{"compound": "In3P2As", "space_group": "P3m1", "system": "(11-20) facet, 8.5 Å thick film", "method": "DFT (PBE)", "mean nearest-neighbor separation [Å]": 2.569, "height difference between the highest and lowest nuclei in the film [Å]": 7.170, "min. internuclear distance [Å]": 2.539}
{"compound": "tetragonal BaSnF4", "system": "isolated sheet, 1 monolayer", "method": "PBE+D3(BJ)", "mean nearest-neighbor separation [Å]": 2.344, "geometric thickness (center to center of the outermost atoms) [Å]": 8.332, "lattice parameter a [Å]": 4.392}
{"compound": "beta-MoB2", "system": "(11-20) facet, 4.5 Å thick film", "method": "DFT (PBEsol)", "mean nearest-neighbor separation [Å]": 1.886, "height difference between the highest and lowest nuclei in the film [Å]": 3.096, "min. internuclear distance [Å]": 1.660}
{"compound": "AlTaO4", "space_group": "C2/m", "system": "(001) surface, 12.3 Å film", "method": "DFT (PBEsol)", "mean nearest-neighbor separation [Å]": 1.865, "height difference between the highest and lowest nuclei in the film [Å]": 10.75, "min. internuclear distance [Å]": 1.794}